{"formula": "trigonal WMoN₂", "sg": "#164", "case": "+2.4% biaxial strain parallel to (0001), zero out-of-plane strain", "xc": "PBE", "density of states within about 0.2 eV of the Fermi energy [states/eV per atom]": 0.470, "mean Fermi velocity ⟨vF⟩ [10⁵ m/s]": 6.821, "strain-induced change in total energy [meV/atom]": 26.96, "average in-plane normal stress (+ tensile, − compressive) [GPa]": 17.00}
{"formula": "orthorhombic Si₇C₃", "sg": "#44", "xc": "PBE", "density of states within about 0.2 eV of the Fermi energy [states/eV per atom]": 0.175}